| crystal | symmetry | case | functional | remark | formation energy E_f [eV] | experimental value |
|---|---|---|---|---|---|---|
| rhodium metal | Fm-3m, No. 225 | neutral lattice vacancy (V(Rh)) | r2SCAN+rVV10 on rescaled r2SCAN geometries | not checked against measurements | 2.00 | Rh (Fm-3m): vacancy formation energy 1.71 eV |
| zirconium disilicide | Cmcm, No. 63 | neutral vacancy on the Zr sublattice (V(Zr)), Zr chemical potential set to that of the pure element | RPBE on rescaled r2SCAN geometries | not checked against measurements | 3.37 | - |
| molybdenum | Im-3m, No. 229 | neutral lattice vacancy (V(Mo)) | r2SCAN+rVV10 on rescaled r2SCAN geometries | not checked against measurements | 3.22 | Mo (bcc, Im-3m): vacancy formation energy 3.2 eV (monovacancy, quenching) |
| ZrC | Fm-3m | neutral C vacancy, removed C referred to the pure element | r2SCAN+rVV10 on rescaled r2SCAN geometries | not checked against measurements | 1.21 | - |
| IrSi | Pnma | neutral Si vacancy, removed Si referred to the pure element | RPBE on rescaled r2SCAN geometries | not checked against measurements | 3.22 | - |
| tantalum diboride | P6/mmm, No. 191 | neutral vacancy on the Ta sublattice (V(Ta)), Ta chemical potential set to that of the pure element | r2SCAN+rVV10 on rescaled r2SCAN geometries | not checked against measurements; the real crystal is probably full of vacancies, unlike this ideal one | 0.21 | - |
| Ag | Fm-3m | neutral Ag vacancy | PBEsol on rescaled r2SCAN geometries | not checked against measurements | 0.94 | Ag (Fm-3m): vacancy formation energy 1.1 eV (monovacancy) |
| ruthenium aluminide | Pm-3m, No. 221 | neutral vacancy on the Al sublattice (V(Al)), after reconstruction, one Ru atom transferred from its own sublattice to the Al sublattice, pure aluminum as the reference for the removed Al | r2SCAN meta-GGA | not checked against measurements | 3.88 | - |
| iridium | Fm-3m, No. 225 | neutral lattice vacancy (V(Ir)) | RPBE on rescaled r2SCAN geometries | not checked against measurements | 1.46 | - |
| CuAl2 | I4/mcm | neutral Cu vacancy, removed Cu referred to the pure element | PBEsol on rescaled r2SCAN geometries | not checked against measurements | 1.15 | - |
| platinum | Fm-3m, No. 225 | neutral lattice vacancy (V(Pt)) | r2SCAN meta-GGA | not checked against measurements; run without spin, though r2SCAN would give the crystal moments | 0.59 | Pt (fcc, Fm-3m): vacancy formation energy 1.49 eV (monovacancy, from mono- and divacancy analysis of self-diffusion) |
| niobium mononitride | P-6m2, No. 187 | neutral vacancy on the N sublattice (V(N)), N chemical potential set to that of the pure element | PBEsol on rescaled r2SCAN geometries | not checked against measurements | 4.67 | - |